First-principles data

WHfS2Te2 (P-3m1, No. 164), -1% biaxial strain parallel to (0001) / rev-vdW-DF2 (remark: doubtful) / energy relative to the unstrained cell 2.995 meV/atom
In2Ga3As5 (Imm2, No. 44), +2% biaxial strain parallel to (001) / r²SCAN / energy relative to the unstrained cell 5.961 meV/atom / mean in-plane stress, positive in tension 1.920 GPa
W2CoAl3 (R-3m, No. 166), +3% biaxial strain parallel to (0001) / EAM (force field) (remark: doubtful: it relaxed to a cell whose proportions differ from the given one's by over 8%) / energy relative to the unstrained cell 21.32 meV/atom / mean in-plane stress, positive in tension 7.287 GPa
Hf3Si3N8 (C2, No. 5), +1% biaxial strain parallel to (001) / GGA-PBEsol / energy relative to the unstrained cell 2.332 meV/atom / mean in-plane stress, positive in tension 3.358 GPa